Computed values

dielectric-dependent PBE0 predicts that an a-Ti₀.₇Ta₀.₃O₂.₁₅/4H-SiC gate stack (remark: a learned potential made the glass) has a calculated Eg,ins of 4.877 eV. a dielectric-dependent hybrid with spin–orbit coupling gives a LaScO₃/KTaO₃ heterostructure on KTaO₃(001) (remark: this method failed a lab check: barrier for electrons) a CBO (KTaO₃ relative to LaScO₃) of -2.553 eV. HSE06 with r2SCAN's spin-orbit shift gives Mo0.5W0.5Se2 on MoSSe a calculated bandgap of MoSSe of 1.938 eV and a calculated bandgap of Mo₀.₅W₀.₅Se₂ of 1.759 eV. r2SCAN with HSE06 band edges gives Ti₂AlN in contact with InAlP₂(001) (remark: this method failed a lab check: a barrier's change between two contacts on one III–V crystal; this method failed a lab check: a barrier's change between two nitrides or other such compounds on Si or Ge) a φBn of 0.84 eV and a φBp of 1.39 eV. r2SCAN+rVV10 predicts that Cd(0001) deposited on HfSi₂(101) (C49 type) has an interface separation energy of 1.31 J/m^2, a work of adhesion (capped at twice the metal surface energy) of 0.92 J/m^2, a contact angle of 0 degrees and an interface spacing of 2.21 angstrom. r2SCAN with HSE06 band edges predicts that TiFe in contact with 4H-SiC(0001) (remark: this method failed its lab check) has a φBn of 0.85 eV and a φBp of 2.28 eV. r2SCAN+rVV10 gives TiW(110) (Fd3̄m) [bcc (110)] deposited on InSb(110) (F4̄3m) a minimum interfacial distance of 2.74 angstrom and a potential step due to the interface dipole of 0.63 eV. HSE06 with spin–orbit coupling gives an InₓGa₁₋ₓAs (x = 0.625)/GaAs₁₋ₓSbₓ (x = 0.625) heterostructure on InP(001) a CBO (GaAs₀.₃₇₅Sb₀.₆₂₅ relative to In₀.₆₂₅Ga₀.₃₇₅As) of 0.581 eV, a VBO (In₀.₆₂₅Ga₀.₃₇₅As relative to GaAs₀.₃₇₅Sb₀.₆₂₅) of -0.470 eV, a calculated bandgap of In₀.₆₂₅Ga₀.₃₇₅As of 0.536 eV and a calculated bandgap of GaAs₀.₃₇₅Sb₀.₆₂₅ of 0.648 eV. r2SCAN+rVV10 predicts that Fe₂B(001) (I4/mcm) deposited on CdCN₂(011̄2) (R3̄m) (remark: this method failed a lab check: work of separation) has a work of separation per unit area of 1.02 J/m^2. r²SCAN predicts that the interface between CaMo and a-HfO₂ (remark: a learned potential made the glass) has a vacuum WF of the gate electrode with the dielectric removed of 2.860 eV and a W_sep (unrelaxed) of 2.563 J/m^2. r²SCAN gives CrB in contact with H-terminated diamond(110) an interface energy E_int of 2.75 J/m^2. r2SCAN+rVV10 gives BaSiN₂(010) (Cmce) deposited on FeP₂(010) (Pnnm) a work of separation per unit area of 0.80 J/m^2, a minimum interfacial distance of 3.31 angstrom and a potential step due to the interface dipole of -3.91 eV. r2SCAN+rVV10 with HSE06 band edges predicts that Sr₃SnO(110) (Pm3̄m) on a CaGeN₂(110) (I4̄2d) substrate (remark: this method failed a lab check: a barrier's change between two metals on one substrate) has a φBn of 2.03 eV and a φBp of 1.98 eV. r2SCAN+rVV10 gives MoP₂(010) (Cmc2₁) deposited on MoGe₂(001) (Pnma) a work of separation per unit area of 2.64 J/m^2, a minimum interfacial distance of 2.21 angstrom and a ΔΦ (MoP₂ relative to MoGe₂) of 0.63 eV. r2SCAN+rVV10 gives TiB(101) (Pnma) deposited on ZnS(101̄0) (P6₃mc) [4H polytype] a minimum interfacial distance of 2.30 angstrom and a potential step due to the interface dipole of -0.71 eV. r2SCAN+rVV10 with HSE06 band edges gives W₅Si₃(100) (I4/mcm) on a HfO₂(100) (Pca2₁) substrate (remark: this method failed a lab check: a barrier's change between two metals on one substrate) a φBn of 1.65 eV and a φBp of 4.39 eV. r2SCAN+rVV10 with HSE06 band edges predicts that CuZn(110) deposited on GaN(101̄0) (wurtzite type) has a φBn of 1.43 eV. r²SCAN gives NbRh₃ in contact with GaSb(100) an interface energy E_int of 0.31 J/m^2. r2SCAN+rVV10 gives Cu(111) deposited on Sr-terminated SrSnO₃(010) (orthorhombic perovskite type) an interface spacing of 2.42 angstrom. r2SCAN+rVV10 with HSE06 band edges gives ZrSi₂(010) (Cmcm) on a HfO₂(101̄) (P2₁/c) substrate (remark: this method failed a lab check: a barrier's change between two metals on one substrate) a φBn of 1.36 eV and a φBp of 4.30 eV. r²SCAN gives C₄₉-TiSi₂ in contact with Ga₂AsSb(001) an interface energy E_int of 0.59 J/m^2. r2SCAN+rVV10 gives Bi₂OS₂(001) (P4/nmm) deposited on MgAl₂Se₄(0001) (R3̄m) a work of separation per unit area of 0.25 J/m^2, a minimum interfacial distance of 3.69 angstrom and a potential step due to the interface dipole of 0.13 eV. r2SCAN+rVV10 with HSE06 band edges gives Fm-3m Pd(100) on R3c Ag3AsS3(11-20) (remark: this method failed a lab check: a barrier's change between two metals on one substrate) a φBn of 1.43 eV and a φBp of 0.35 eV. HSE06 with spin–orbit coupling gives a HgₓCd₁₋ₓS (x = 0.3125)/MgS₀.₅₆₂₅Se₀.₁₂₅Te₀.₃₁₂₅ heterostructure on InP(001) a CBO (MgS₀.₅₆₂₅Se₀.₁₂₅Te₀.₃₁₂₅ relative to Hg₀.₃₁₂₅Cd₀.₆₈₇₅S) of 1.766 eV, a VBO (Hg₀.₃₁₂₅Cd₀.₆₈₇₅S relative to MgS₀.₅₆₂₅Se₀.₁₂₅Te₀.₃₁₂₅) of -0.380 eV, a calculated bandgap of Hg₀.₃₁₂₅Cd₀.₆₈₇₅S of 1.474 eV and a calculated bandgap of MgS₀.₅₆₂₅Se₀.₁₂₅Te₀.₃₁₂₅ of 2.859 eV. r²SCAN gives ScIr₂ in contact with ZnS(001) an interface energy E_int of -0.04 J/m^2. r2SCAN+rVV10 with HSE06 band edges gives Rh(111) deposited on YF₃(111) (β-YF3 type) a φBn of 4.46 eV. r2SCAN+rVV10 with HSE06 band edges gives Cr(110) deposited on Y₂Si₂O₇(110) (thortveitite type) a φBn of 1.92 eV. r2SCAN+rVV10 with HSE06 band edges predicts that I-42d ZnGeAs2(110) on I-42d MgSiAs2(110) (remark: not checked against measurements) has a VBO (ZnGeAs₂ relative to MgSiAs₂) of 0.67 eV and a CBO (ZnGeAs₂ relative to MgSiAs₂) of -0.06 eV. r2SCAN+rVV10 predicts that CoB(210) (Pnma) deposited on BiI₃(011̄2) (R3̄) (remark: this method failed a lab check: work of separation) has a work of separation per unit area of 0.81 J/m^2. dielectric-dependent PBE0 gives amorphous Ho0.7Ga0.3O1.5 on 4H-SiC (remark: a learned potential made the glass; 4f levels left out) a calculated Eg,ins of 5.369 eV. r2SCAN+rVV10 with HSE06 band edges gives In₂S₃(001) (I4₁/amd) covered by CuBSe₂(101) (I4̄2d) a VBO (CuBSe₂ relative to In₂S₃) of 1.80 eV and a CBO (CuBSe₂ relative to In₂S₃) of 2.22 eV. r2SCAN+rVV10 with HSE06 band edges predicts that a CdI₂/HfSe₂ van der Waals heterostructure (remark: this method failed a lab check: barrier for holes) has a VBO (HfSe₂ relative to CdI₂) of 0.798 eV.